Simulation summary

We ran transition-state theory on ωB97M-V//r²SCAN+rVV10 (no better than guessing on published processes) on the initial uptake of tricarbonyl(trimethylenemethane)ruthenium after the inhibitor acetylacetone (enol) (100 Pa; a full layer wherever it stays) on NH2/NH-terminated a-Si3N4 (4.3 and 4.3 nm⁻², respectively) versus OH-terminated a-SiO2 (4.1 nm⁻²) (under 10 Pa of precursor) (remark: r2SCAN+rVV10 missed its lab check on sticking probabilities; first steps on ideal surfaces, not a film's selectivity; one patch of a glass that a learned potential made; the limits are for a further step that takes 1 s or no time; the reference surface relaxed to a lower form; the slab has a lower form; this approach missed its lab check on selectivity) and found that its lower limit of log10 of the uptake rate on Si3N4 over that on SiO2 at 150 °C is -6.0, its lower limit of log10 of the uptake rate on Si3N4 over that on SiO2 at 250 °C is -5.3, its lower limit of log10 of the uptake rate on Si3N4 over that on SiO2 at 350 °C is -5.0, its upper end of the estimated range of log10 of the Si3N4-to-SiO2 uptake rate ratio at 150 °C is -4.7, its upper end of the estimated range of log10 of the Si3N4-to-SiO2 uptake rate ratio at 250 °C is -2.6 and its upper end of the estimated range of log10 of the Si3N4-to-SiO2 uptake rate ratio at 350 °C is 0.0.